Relaxed structures from a DFT study of CH3CHCH2 adsorbed on Al/Ru-terminated RuAl(110)

They can include metastable forms and reference structures, such as a clean host or a free molecule. Learned potentials proposed many of the starting structures, and made any amorphous part.

A slab (Al32C3H6Ru32), relaxed in rev-vdW-DF2 with the first 32 atoms held:
73
Lattice="10.3674 0 0 -3.4558 9.7744 0 0 0 22.5" pbc="T T F"
Ru 0.864 1.222 6
Al 3.456 1.222 6
Ru 6.048 1.222 6
Al 8.639 1.222 6
Al 0 3.665 6
Ru 2.592 3.665 6
Al 5.184 3.665 6
Ru 7.776 3.665 6
Ru -0.864 6.109 6
Al 1.728 6.109 6
Ru 4.32 6.109 6
Al 6.912 6.109 6
Al -1.728 8.553 6
Ru 0.864 8.553 6
Al 3.456 8.553 6
Ru 6.048 8.553 6
Al 0 0 8.116
Ru 2.592 0 8.116
Al 5.184 0 8.116
Ru 7.776 0 8.116
Ru -0.864 2.444 8.116
Al 1.728 2.444 8.116
Ru 4.32 2.444 8.116
Al 6.912 2.444 8.116
Al -1.728 4.887 8.116
Ru 0.864 4.887 8.116
Al 3.456 4.887 8.116
Ru 6.048 4.887 8.116
Ru -2.592 7.331 8.116
Al 0 7.331 8.116
Ru 2.592 7.331 8.116
Al 5.184 7.331 8.116
Ru 0.878 1.22 10.21
Al 3.452 1.2 10.232
Ru 6.043 1.224 10.213
Al 8.639 1.222 10.21
Al 0.007 3.664 10.204
Ru 2.604 3.658 10.211
Al 5.189 3.667 10.215
Ru 7.777 3.67 10.216
Ru -0.864 6.108 10.207
Al 1.735 6.097 10.208
Ru 4.325 6.106 10.211
Al 6.92 6.119 10.228
Al -1.733 8.547 10.237
Ru 0.869 8.546 10.21
Ru 6.051 8.546 10.204
Al 3.463 8.556 10.202
Al 5.145 0.002 12.331
Ru 7.739 -0.001 12.298
Al 10.305 0.045 12.279
Al 1.724 2.42 12.35
Ru 4.309 2.452 12.295
Ru 9.486 2.484 12.29
Al -1.734 4.934 12.347
Ru 0.87 4.868 12.296
Al 3.458 4.888 12.342
Ru 6.047 4.895 12.303
Al 0.048 7.308 12.283
Ru 2.619 7.337 12.287
Al 5.213 7.341 12.348
Al 6.898 2.45 12.351
Ru -2.592 7.386 12.383
Ru -0.912 9.735 12.469
C -1.202 8.273 14.153
H -2.203 7.725 14.302
H -0.386 7.645 14.552
C -1.173 9.644 14.623
H 1.308 0.3 14.879
H 0.898 9.625 15.28
C 3.396 0.33 15.534
H 3.538 1.419 15.47
H 3.159 0.083 16.586

A slab (Al32C3H6Ru32), relaxed in rev-vdW-DF2 with the first 32 atoms held:
73
Lattice="10.3674 0 0 -3.4558 9.7744 0 0 0 22.5" pbc="T T F"
Ru 0.864 1.222 6
Al 3.456 1.222 6
Ru 6.048 1.222 6
Al 8.639 1.222 6
Al 0 3.665 6
Ru 2.592 3.665 6
Al 5.184 3.665 6
Ru 7.776 3.665 6
Ru -0.864 6.109 6
Al 1.728 6.109 6
Ru 4.32 6.109 6
Al 6.912 6.109 6
Al -1.728 8.553 6
Ru 0.864 8.553 6
Al 3.456 8.553 6
Ru 6.048 8.553 6
Al 0 0 8.116
Ru 2.592 0 8.116
Al 5.184 0 8.116
Ru 7.776 0 8.116
Ru -0.864 2.444 8.116
Al 1.728 2.444 8.116
Ru 4.32 2.444 8.116
Al 6.912 2.444 8.116
Al -1.728 4.887 8.116
Ru 0.864 4.887 8.116
Al 3.456 4.887 8.116
Ru 6.048 4.887 8.116
Ru -2.592 7.331 8.116
Al 0 7.331 8.116
Ru 2.592 7.331 8.116
Al 5.184 7.331 8.116
Ru 0.86 1.225 10.211
Al 3.458 1.231 10.203
Ru 6.053 1.215 10.213
Al 8.639 1.229 10.215
Al 0.005 3.674 10.228
Ru 2.583 3.667 10.205
Al 5.183 3.661 10.208
Ru 7.778 3.669 10.216
Ru -0.863 6.108 10.207
Al 1.727 6.106 10.238
Ru 4.317 6.119 10.212
Al 6.91 6.117 10.205
Al 3.435 8.538 10.231
Al -1.743 8.553 10.208
Ru 0.854 8.556 10.21
Ru 6.035 8.563 10.21
Ru 2.588 0.025 12.284
Al 10.365 0.001 12.342
Ru -0.857 2.443 12.305
Ru 4.333 2.409 12.299
Al 1.728 2.472 12.348
Al 3.519 4.846 12.278
Al -1.679 4.897 12.346
Ru 6.097 4.876 12.285
Al 5.171 7.315 12.349
Ru 7.76 7.331 12.298
Al -0.029 7.366 12.283
Al 1.742 9.738 12.334
Ru 4.33 9.758 12.294
Al 6.924 2.424 12.351
Ru 0.917 4.899 12.375
Ru 2.582 7.268 12.484
C 1.265 6.536 14.146
H 1.073 5.422 14.331
H 0.392 7.114 14.498
C 2.549 7.017 14.633
H 3.479 5.072 14.965
H 2.502 8.015 15.086
H 4.533 6.455 15.333
C 3.493 6.097 15.372
H 3.199 6.036 16.436

A slab (Al32C3H6Ru32), relaxed in rev-vdW-DF2 with the first 32 atoms held:
73
Lattice="10.3674 0 0 -3.4558 9.7744 0 0 0 22.5" pbc="T T F"
Ru 0.864 1.222 6
Al 3.456 1.222 6
Ru 6.048 1.222 6
Al 8.639 1.222 6
Al 0 3.665 6
Ru 2.592 3.665 6
Al 5.184 3.665 6
Ru 7.776 3.665 6
Ru -0.864 6.109 6
Al 1.728 6.109 6
Ru 4.32 6.109 6
Al 6.912 6.109 6
Al -1.728 8.553 6
Ru 0.864 8.553 6
Al 3.456 8.553 6
Ru 6.048 8.553 6
Al 0 0 8.116
Ru 2.592 0 8.116
Al 5.184 0 8.116
Ru 7.776 0 8.116
Ru -0.864 2.444 8.116
Al 1.728 2.444 8.116
Ru 4.32 2.444 8.116
Al 6.912 2.444 8.116
Al -1.728 4.887 8.116
Ru 0.864 4.887 8.116
Al 3.456 4.887 8.116
Ru 6.048 4.887 8.116
Ru -2.592 7.331 8.116
Al 0 7.331 8.116
Ru 2.592 7.331 8.116
Al 5.184 7.331 8.116
Ru 0.872 1.211 10.199
Ru 6.062 1.216 10.204
Al 8.651 1.233 10.202
Al 5.173 3.632 10.233
Al -0.013 3.659 10.209
Ru 2.591 3.676 10.205
Ru 7.762 3.672 10.211
Ru -0.861 6.11 10.214
Al 1.736 6.122 10.203
Ru 4.333 6.095 10.216
Al 6.917 6.117 10.213
Al 3.456 8.534 10.213
Al -1.725 8.558 10.239
Ru 0.85 8.56 10.202
Ru 6.047 8.556 10.218
Al 3.467 1.238 10.25
Ru 7.822 0.011 12.282
Ru 9.471 2.435 12.306
Al 1.663 2.495 12.251
Al 6.866 2.453 12.332
Ru 0.83 4.938 12.278
Ru 6.024 4.895 12.29
Al 8.611 4.884 12.345
Ru 2.592 7.292 12.306
Ru 7.764 7.324 12.312
Al -0.02 7.385 12.346
Al 1.795 9.739 12.264
Al 0.059 0.008 12.357
Ru 2.628 0.054 12.379
Al 3.446 4.83 12.352
Al 5.175 7.333 12.355
Ru 4.281 2.363 12.508
H 2.811 0.561 14.318
C 3.78 1.177 14.339
C 3.552 2.58 14.564
H 2.527 2.943 14.705
H 1.705 9.288 14.816
C 4.828 0.489 15.207
H 4.276 3.104 15.196
H 5.716 1.128 15.32
H 4.403 0.31 16.211

A slab (Al32C3H6Ru32), relaxed in rev-vdW-DF2 with the first 32 atoms held:
73
Lattice="10.3674 0 0 -3.4558 9.7744 0 0 0 22.5" pbc="T T F"
Ru 0.864 1.222 6
Al 3.456 1.222 6
Ru 6.048 1.222 6
Al 8.639 1.222 6
Al 0 3.665 6
Ru 2.592 3.665 6
Al 5.184 3.665 6
Ru 7.776 3.665 6
Ru -0.864 6.109 6
Al 1.728 6.109 6
Ru 4.32 6.109 6
Al 6.912 6.109 6
Al -1.728 8.553 6
Ru 0.864 8.553 6
Al 3.456 8.553 6
Ru 6.048 8.553 6
Al 0 0 8.116
Ru 2.592 0 8.116
Al 5.184 0 8.116
Ru 7.776 0 8.116
Ru -0.864 2.444 8.116
Al 1.728 2.444 8.116
Ru 4.32 2.444 8.116
Al 6.912 2.444 8.116
Al -1.728 4.887 8.116
Ru 0.864 4.887 8.116
Al 3.456 4.887 8.116
Ru 6.048 4.887 8.116
Ru -2.592 7.331 8.116
Al 0 7.331 8.116
Ru 2.592 7.331 8.116
Al 5.184 7.331 8.116
Ru 0.845 1.236 10.217
Al 3.445 1.201 10.204
Ru 6.04 1.228 10.209
Al 8.627 1.207 10.205
Al 0.016 3.7 10.23
Ru 2.601 3.65 10.212
Al 5.197 3.681 10.207
Ru 7.791 3.655 10.207
Ru -0.875 6.113 10.21
Ru 4.303 6.123 10.203
Al 6.899 6.096 10.206
Ru 0.884 8.539 10.209
Ru 6.056 8.549 10.212
Al -1.718 8.569 10.215
Al 3.463 8.561 10.232
Al 1.708 6.078 10.257
Ru 2.599 0.026 12.313
Ru 7.797 0.019 12.318
Ru 4.344 2.416 12.274
Ru 9.505 2.419 12.27
Al 1.735 2.483 12.34
Al 6.922 2.452 12.339
Al -1.719 4.876 12.318
Al 3.474 4.867 12.28
Ru 6.054 4.891 12.31
Al -0.036 7.34 12.298
Ru 2.598 7.32 12.326
Al 5.165 7.332 12.341
Ru 7.749 7.325 12.284
Al 1.745 9.754 12.333
Al -3.435 9.766 12.352
Ru 0.858 4.913 12.513
H 2.667 6.853 14.411
C 1.375 4.229 14.602
C 0.882 5.559 14.651
H 2.434 4.053 14.822
H 0.724 3.413 14.926
H -0.161 5.669 14.966
C 1.756 6.723 15.064
H 1.201 7.67 15.077
H 2.182 6.572 16.073

A slab (Al32C3H6Ru32), relaxed in rev-vdW-DF2 with the first 32 atoms held:
73
Lattice="10.3674 0 0 -3.4558 9.7744 0 0 0 22.5" pbc="T T F"
Ru 0.864 1.222 6
Al 3.456 1.222 6
Ru 6.048 1.222 6
Al 8.639 1.222 6
Al 0 3.665 6
Ru 2.592 3.665 6
Al 5.184 3.665 6
Ru 7.776 3.665 6
Ru -0.864 6.109 6
Al 1.728 6.109 6
Ru 4.32 6.109 6
Al 6.912 6.109 6
Al -1.728 8.553 6
Ru 0.864 8.553 6
Al 3.456 8.553 6
Ru 6.048 8.553 6
Al 0 0 8.116
Ru 2.592 0 8.116
Al 5.184 0 8.116
Ru 7.776 0 8.116
Ru -0.864 2.444 8.116
Al 1.728 2.444 8.116
Ru 4.32 2.444 8.116
Al 6.912 2.444 8.116
Al -1.728 4.887 8.116
Ru 0.864 4.887 8.116
Al 3.456 4.887 8.116
Ru 6.048 4.887 8.116
Ru -2.592 7.331 8.116
Al 0 7.331 8.116
Ru 2.592 7.331 8.116
Al 5.184 7.331 8.116
Ru 0.872 1.216 10.216
Ru 6.04 1.236 10.214
Al 8.637 1.214 10.215
Al 0.004 3.669 10.203
Ru 2.606 3.655 10.214
Al 5.192 3.676 10.182
Ru 7.782 3.664 10.206
Ru -0.871 6.114 10.203
Al 1.722 6.102 10.212
Ru 4.314 6.112 10.207
Al 6.909 6.103 10.216
Ru 6.052 8.539 10.198
Al -1.714 8.563 10.237
Ru 0.856 8.558 10.22
Al 3.46 8.558 10.204
Al 3.449 1.21 10.289
Al 10.333 0.019 12.289
Al 1.721 2.438 12.294
Al 6.938 2.425 12.329
Ru -0.86 2.467 12.293
Ru 6.012 4.847 12.284
Ru 0.841 4.872 12.299
Al 3.424 4.9 12.342
Al 8.603 4.901 12.338
Al 0.012 7.305 12.318
Ru 2.608 7.326 12.289
Al 5.197 7.313 12.338
Ru 7.763 7.33 12.295
Al 1.74 9.756 12.276
Ru 4.309 9.755 12.304
Ru 4.325 2.479 12.422
Ru -0.859 9.735 12.578
H -1.808 9.317 14.048
C 3.699 0.54 14.45
C 3.982 1.977 14.483
H 1.115 9.68 14.67
H 4.95 2.241 14.932
H 3.172 2.582 14.913
C -1.04 9.753 14.914
H 1.767 0.71 15.413
H -0.935 8.832 15.501
